DFT results

We ran optB88-vdW//rev-vdW-DF2 on the reaction Rh(cyclo[CH2CH2CHCHCH2CHCHCH])(Cp)* → Rh(Cp)* + cyclo[CH2CH2CHCHCH2CHCHCH]* on Rh(211) (remark: the same calculation in rev-vdW-DF2 missed its lab check; an adsorbate's ring lies on the surface, and has nearly left its metal) and found that its activation barrier from the adsorbed reactant is 0.20 eV.

When an In atom (bonded to 5 O; 2.80 Å from the defect) at an O vacancy (charge +2; the missing O was bonded to 3 In and 1 Ga; nearest metals In at 2.0 Å, In at 2.2 Å, Ga at 2.4 Å, In at 2.8 Å and Zn at 3.6 Å) in amorphous InGaZnO4 of low density (4.75 g/cm³) is calculated with r²SCAN (remark: such values missed their lab check, which had only other elements; a learned potential made the glass; includes a lasting rearrangement of the glass), the quadrupole coupling C_Q of ¹¹⁵In is 156 MHz and the field-gradient asymmetry η is 0.41.

When Ni on Al's site in wurtzite AlN (P63mc) (charge +1, spin 1, about C3v symmetry, nucleus: Ni with 4 N at 1.89 to 1.93 Å, part of the defect and with the most spin) is calculated with HSE (remark: transition-metal guests' couplings missed their lab check; may be spin-contaminated; the orbital term is left out, and may be large), the axial ⁶¹Ni hyperfine coupling b (A∥ = a + 2b) is 27.0 MHz.

We ran RPBE//rev-vdW-DF2 on SiHCl3* → SiHCl2* + Cl* on NiSi(111) (Ni/Si-terminated) with 1.3 nm⁻² of preadsorbed N,N'-diisopropylacetamidinate (1.54 nm² cell, iPr-amd: N,N'-diisopropylacetamidinate) (remark: a lower path, on which other bonds change too, may exist) and found that its reverse activation barrier from the separately adsorbed products is 2.49 eV and its energy of the transition state relative to the gas-phase reactant is 2.22 eV.